Computed values

## amorphous HfO₂ with 6.7 OH groups/nm², surface Hf atom (bonded to 6 O, and to S of the adsorbate; 3.3 Å below the adsorbate-free surface's top heavy atom) beside intact adsorbed MeSH, adsorbed at an areal density of 0.84/nm²
r2SCAN+rVV10 results
remark: one small patch, and a learned potential made the glass
shortest Hf–O bond length: 1.99 Å
longest Hf–O bond length: 2.26 Å
surface–adsorbate Hf–S bond length: 2.96 Å